Q: What does TASK give for W_Ga+H near the a-SiO2/a-InGaZnO4 interface (model 2) (1.8 Å from interface 1 on the amorphous InGaZnO4 side) (remark: one site in one model; one charge is only metastable; the glass itself may hold the carrier; the passivant doesn't stay bonded at the defect; includes a wider rearrangement of the stack; an unsure charge correction; not checked against measurements)?
A: The E_t − E_v (+4/+3), a-InGaZnO4 is 2.54 eV and the E_t − E_v (+2/+1), a-InGaZnO4 is 2.56 eV.

Task: estimate the HISS result for substitutional Sn on an Ga site with added H near the amorphous Al2O3/amorphous InGaZnO4 interface (2.5 Å from interface 2 on the amorphous InGaZnO4 side) (remark: one site in one model; the glass itself may hold the carrier; includes a wider rearrangement of the stack; the same calculation in HSE06 missed its lab check).
Answer: E_t − E_v (+2/0), a-InGaZnO4 3.45 eV

Task: estimate the HISS result for V_O with added S near the a-HfO2/a-InGaZnO4 interface (5.7 Å from interface 1 on the amorphous HfO2 side) (remark: one site in one model; one charge is only metastable; the defect moves or rebonds away from this site; includes a wider rearrangement of the stack; its depth differs with its charge; the same calculation in HSE06 missed its lab check).
Answer: E_t − E_v (+2/+1), a-InGaZnO4 4.25 eV